Calculated properties

[PBEsol on r2SCAN+rVV10 geometries] antipolar o-Hf0.5Zr0.5O2 (010) film (Pbca, freestanding, 4 cation layers thick), indexed with a = 10.0 Å, b = 5.2 Å, c = 5.1 Å, alternating Hf/Zr layers, no adsorbates (remark: not checked against measurements): surface formation energy (mean of both faces) = 1.65 J/m², energy with respect to the bulk monoclinic (P21/c) phase = 694.3 meV per cation, parent-crystal ΔE vs. bulk monoclinic (P21/c) = 40.9 meV per cation, absolute electrostatic potential energy difference between the vacuum regions on either side of the slab = 0.00 eV
[one-shot HSE06 on r2SCAN+rVV10 orbitals and geometries] a free-standing (110) film of 8 cation layers cut from polar orthorhombic (Pca21) HfO2, polar axis c, in-plane lattice relaxed, with areas as cut, bare (remark: not checked against measurements): surface formation energy (mean of both faces) = 1.65 J/m², energy with respect to the bulk monoclinic (P21/c) phase = 541.7 meV per cation, parent-crystal ΔE vs. bulk monoclinic (P21/c) = 71.9 meV per cation
[LDA on r2SCAN+rVV10 geometries] substrate-free ZrO2 film 6 cation layers thick, cut parallel to the (001) plane of the monoclinic P21/c crystal, ε_xx = ε_yy = +3%, clean slab (remark: not checked against measurements): surface formation energy (mean of both faces, relative to the equally strained crystal) = 1.80 J/m², total energy referenced to the zero-strain bulk monoclinic phase (space group P21/c) = 654.7 meV per cation, energy of the equally strained parent crystal relative to the unstrained bulk monoclinic (P21/c) phase = 119.9 meV per cation, absolute electrostatic potential energy difference between the vacuum regions on either side of the slab = 0.00 eV